According to DFT-PBEsol, orthorhombic Fe₅Ni₃ (space group Cmmm, no. 65) has a density of states within about 0.2 eV of the Fermi level of 1.010 states/eV per atom, a spin polarisation near the Fermi level of -27.33 % and a largest spin moment on one atom of 2.422 μB. At the HSE12s level, orthorhombic Pd₅SnAs₂ (space group Immm, no. 71) (in the unit cell of Ni₅SnAs₂) shows a density of states within about 0.2 eV of the Fermi level of 0.310 states/eV per atom. According to r²SCAN+SOC, trigonal Pt₂ZnGe₂ (space group P3̄m1, no. 164) (external pressure of 8 GPa) has a density of states within about 0.2 eV of the Fermi level of 0.363 states/eV per atom. At the revTPSS level, trigonal Al₂CuInO₅ (space group P3m1, no. 156) (in the unit cell of Sc₂CuInO₅) shows a density of states within about 0.2 eV of the Fermi level of 0.341 states/eV per atom and a largest spin moment on one atom of 0.132 μB. According to rVV10, monoclinic ZrSnSSe₃ (space group Cm, no. 8) (biaxial ε_∥ = -0.8%, (100) plane) has a density of states within about 0.2 eV of the Fermi level of 0.270 states/eV per atom, an energy relative to the unstrained cell of 0.924 meV/atom and a mean in-plane stress, positive in tension of -0.751 GPa. According to DFT (r2SCAN), rhombohedral CuInSn₂O₆ (space group R3, no. 146) has a density of states within about 0.2 eV of the Fermi level of 0.739 states/eV per atom. At the DFT (r2SCAN) level, rhombohedral LaNi₂In (space group R3̄m, no. 166) shows a density of states within about 0.2 eV of the Fermi level of 0.710 states/eV per atom, a mean Fermi velocity of 4.140 10⁵ m/s and an energy relative to the Pmma structure of 52.56 meV/atom. At the hybrid DFT (HSE06) level, monoclinic PtPd₂Se₆ (space group C2/m, no. 12) shows a density of states within about 0.2 eV of the Fermi level of 0.233 states/eV per atom. At the BEEF-vdW level, NbRh3 (space group P63/mmc) shows a density of states within about 0.2 eV of the Fermi level of 0.729 states/eV per atom. At the DFT-PBEsol level, hexagonal Zr₂Ir₂SnAl (space group P6̄m2, no. 187) shows a density of states within about 0.2 eV of the Fermi level of 0.598 states/eV per atom. At the r²SCAN+SOC level, HfFeBC (space group P4/nmm) (+4.5% biaxial strain in the (001) plane) (remark: not the ground state) shows a density of states within about 0.2 eV of the Fermi level of 0.328 states/eV per atom, a largest spin moment on one atom of 1.656 μB and a largest orbital moment on one atom, in size of 0.042 μB. According to OFR2, triclinic CuClI (space group P1̄, no. 2) (-0.75% uniaxial strain parallel to [100]) has a density of states within about 0.2 eV of the Fermi level of 0.589 states/eV per atom. At the DFT-PBEsol level, trigonal TiNbNi₂Zn₂ (space group P3̄m1, no. 164) shows a density of states within about 0.2 eV of the Fermi level of 0.465 states/eV per atom. At the WC level, tetragonal Ti₃Pd₅ (space group P4/mmm, no. 123) (-1.2% uniaxial strain parallel to [100]) shows a density of states within about 0.2 eV of the Fermi level of 0.705 states/eV per atom. At the r²SCAN+rVV10 level, FeCo4Pt (space group P6/mmm) (+1.5% shear strain between [0001] and [11-20]) (remark: doubtful: the average over energy may be far from the value at the Fermi level itself, and can even change the other way) shows a density of states within about 0.2 eV of the Fermi level of 0.699 states/eV per atom. At the MS1 level, monoclinic Ir₂Co₂PdAl₅ (space group C2/m, no. 12) shows a density of states within about 0.2 eV of the Fermi level of 0.257 states/eV per atom, a spin polarisation near the Fermi level of 35.04 % and a largest spin moment on one atom of 1.156 μB.